Formula	Case	Theory	Remark	Result
amorphous SiO2 with 4.1 OH/nm²	band of the antisymmetric deformation of CH3 bonded to Si (4 modes per cell) at the reacting site after the step O-H* + SiMe3(NC4H8) → O-SiMe2(NC4H8)* + CH4, cell area 1.5 nm²	rev-vdW-DF2	such values missed their lab check in r2SCAN+rVV10; one small patch, and a learned potential made the glass; the product may have lower forms	harmonic band position averaged over modes with intensities as weights 1404 1/cm
Si(001)-2×1 with the top layer replaced by Ge, clean elsewhere	band of the rock of SiH2 bonded to two Ge (one mode per cell) at the reacting site before the step SiH2* → SiH* + H* (bridging neighbouring atoms of two dimers in one row (Ge and Ge)), cell area 2.4 nm²	r²SCAN+rVV10	-	ν̃_harm 409 1/cm; harmonic wavenumber after deuteration (H → D) 319 1/cm